Computed values

We ran r2SCAN+rVV10 on Sr2Lu5As5 (I4/mmm) and found that its volume is 27.6 Å³ per atom.

When pyrochlore NaTaO3 is calculated with r2SCAN (remark: without LO-TO splitting), the highest zone-center phonon is 907 cm⁻¹.

When BiPo (P-3m1) is calculated with r2SCAN, the volume is 37.6 Å³ per atom.

We ran r2SCAN on TiAl2Si (I-4m2) and found that its volume is 14.6 Å³ per atom.

We ran a calculation of effective masses (r2SCAN on HSE06's structure, without spin-orbit coupling) on CdGa2O4 spinel and found that its hole mass in the lightest direction is 1.72 mₑ, its hole mass in the heaviest direction is 1.72 mₑ, its holes' distance to the next band at their edge is 0.31 eV, its electrons' least distance to the next band, among the states near their edge is 4.21 eV, its holes' least distance to the next band, among the states near their edge is 0.00 eV and its distance from the electrons' edge to the other spin's is 0.00 eV.

We ran r2SCAN+rVV10 on Ca3In2N3 (I4/mmm) and found that its formation energy is -0.69 eV per atom.

When SrNiSn3 (I4mm) is calculated with r2SCAN, the density is 6.80 g/cm³, the energy above competing phases is 7 meV/atom, the cohesive energy is 3.69 eV/atom and the states at Fermi level is 0.34 per eV per atom.

When CaY2Ga6 (P6/mmm) is calculated with r2SCAN, the width of the hyperbolic range of photon energy is 0.00 eV, the chroma C* is 11, the lightness L* is 74, the redness a* is 6, the yellowness b* is 9 and the least plasma energy over polarisations is 3.82 eV.